DFT results

crystal	case	theory	remark	result
interstitial Zn near the a-SiO<sub>2</sub>/a-InGaZnO<sub>4</sub> interface (model 2)	0.7 Å inside a-SiO<sub>2</sub> from interface 1, O coordination number 4 (q = +2) and 4 (q = 0)	DFT (r2SCAN)	one site in one model; includes a wider rearrangement of the stack; not converged with the cell's size; the same calculation in HSE06 missed its lab check	(+2/0) charge transition level above the a-InGaZnO<sub>4</sub> VBM 1.44 eV
substitutional N on an O site near the amorphous Al<sub>2</sub>O<sub>3</sub>/amorphous InGaZnO<sub>4</sub> interface	2.7 Å deep in a-Al<sub>2</sub>O<sub>3</sub>, measured from interface 1	DFT (r2SCAN)	one site in one model; includes a wider rearrangement of the stack; an unsure charge correction; its depth differs with its charge; the same calculation in HSE06 missed its lab check	(+5/+4) charge transition level above the a-InGaZnO<sub>4</sub> VBM 0.75 eV; (+4/-1) charge transition level above the a-InGaZnO<sub>4</sub> VBM 0.97 eV